First-principles data

Crystal	Symmetry	Case	Theory	Longest H bond length in the first coordination shell [Å]
CuC2NH2Br	P-1	+2.4% biaxial strain in the (010) plane	r2SCAN+D3(BJ)	1.083